[PET-MAD-S 1.6 (machine-learned potential)] MnP-type MoAs in Pnma, (110) surface, 8.9 Å film: surface energy = 1.98 J/m²
[PET-OMat-S (machine-learned potential)] cubic SrF2 in Fm-3m, (111) surface, 16.9 Å film: surface energy = 0.36 J/m²; vs measured: surface energy 0.356 J/m² (single crystal, (111) face, cleavage)
[optB88-vdW] ordered In0.5Ga0.5As(11-20) in P3m1, film thickness 6.3 Å (remark: doubtful: it includes the strain energy of another functional's geometry): surface energy = 0.58 J/m²
[GGA-PBEsol] PtPb4 in P4/nbm, (100) surface, 10.0 Å film: surface energy = 0.66 J/m²
[PBE+D3(BJ)] chalcopyrite InCuSe2(110) in I-42d, film thickness 6.2 Å (remark: doubtful: it includes the strain energy of another functional's geometry): surface energy = 0.60 J/m²
[GGA-PBEsol] VNbO5(010) in Cm, film thickness 9.3 Å: surface energy = 0.67 J/m²
[r²SCAN] Al2Tl2AuCo(11-20) in R-3m, film thickness 8.4 Å (remark: doubtful: it includes the strain energy of another functional's geometry): surface energy = 0.96 J/m²
[GGA-PBE] MgSiO3 ilmenite(0001), film thickness 18.3 Å: surface energy = 0.99 J/m²
[GGA-PBE] W3Nb(010) in Cmmm, film thickness 4.5 Å (remark: doubtful: it includes the strain energy of another functional's geometry): surface energy = 3.00 J/m²
[PBE+D3] Zn3HgMgS5(11-20) in R3m, film thickness 7.8 Å (remark: doubtful: it includes the strain energy of another functional's geometry): surface energy = 0.65 J/m²
[PET-OMat-S (machine-learned potential)] WHfN2(11-20) in P-6m2, film thickness 5.9 Å: surface energy = 1.94 J/m²
[MACE-MPA-0 (machine-learned potential)] cerussite (PbCO3) in Pnma, (010) surface plane, film thickness 10.3 Å: surface energy = 0.32 J/m²
[PBE+D3(BJ)] ordered Mg0.2Cd0.8Se(100) in I-4m2, film thickness 4.3 Å (remark: doubtful: it includes the strain energy of another functional's geometry): surface energy = 0.49 J/m²
[PET-OMat-S (machine-learned potential)] Cd2SrAs2(10-11) in P-3m1, film thickness 3.4 Å: surface energy = 0.44 J/m²
[PET-OMAD-S (machine-learned potential)] InTe(001) in Fm-3m, film thickness 6.3 Å: surface energy = 0.15 J/m²
[PET-OMat-S (machine-learned potential)] Fe2CeSi2(101) in I4/mmm, film thickness 3.6 Å: surface energy = 1.98 J/m²
[vdW-DF-cx] ScAl5N6 in C2/m, (010) surface, 8.8 Å film (remark: doubtful: it includes the strain energy of another functional's geometry): surface energy = 3.78 J/m²
[r²SCAN] S-Al2CuMg(001), film thickness 10.6 Å: surface energy = 1.58 J/m²
[MEAM (force field)] Cu2Ni(111) in Fm-3m, film thickness 15.9 Å: surface energy = 0.94 J/m²
[GGA-PBEsol] InScYN3(110) in I4mm, film thickness 7.1 Å (remark: doubtful: it includes the strain energy of another functional's geometry): surface energy = 1.04 J/m²
[PET-MAD-S 1.6 (machine-learned potential)] alpha-Ga(010), film thickness 3.8 Å: surface energy = 0.70 J/m²; vs measured: Ga (Cmce): mean surface energy 0.767 J/m² (283 to 293 K)
[PBE+D3] SrHBr in P4/nmm, (100) surface, 12.5 Å film (remark: doubtful: it includes the strain energy of another functional's geometry): surface energy = 0.61 J/m²
[GGA-PBEsol] Al2MnMo3(110) in P4mm, film thickness 6.6 Å (remark: doubtful): surface energy = 2.28 J/m²
[GGA-PBE] Zn2Cu5(11-20) in R-3m, film thickness 6.6 Å: surface energy = 1.35 J/m²
[GGA-PBE] AlNiRuTa(110) in P4mm, film thickness 8.6 Å: surface energy = 1.85 J/m²
[PET-OMAD-S+D3(BJ) (machine-learned potential)] beta-Si3N4 in P63/m, (0001) surface, 5.9 Å film: surface energy = 3.12 J/m²; vs measured: Si3N4 (phase not stated): mean surface energy 1.8 J/m² (clean powder surface)
[LAK] Zn2BeS3(11-20) in P3m1, film thickness 7.3 Å (remark: doubtful: it includes the strain energy of another functional's geometry): surface energy = 0.49 J/m²
[GGA-PBE] CuPt-ordered InAs0.5Sb0.5(11-20), film thickness 8.9 Å: surface energy = 0.38 J/m²
[GGA-PBE] Mg2SSe in R3m, (11-20) surface, 8.3 Å film: surface energy = 0.48 J/m²
[WC] BN in F-43m, (110) surface, 5.1 Å film (remark: doubtful: it includes the strain energy of another functional's geometry): surface energy = 3.28 J/m²
[GGA-PBEsol] PbCdSSe(11-20) in R3m, film thickness 4.1 Å: surface energy = 0.25 J/m²
[EAM (force field)] AlCu in R-3m, (11-20) surface, 9.6 Å film: surface energy = 1.43 J/m²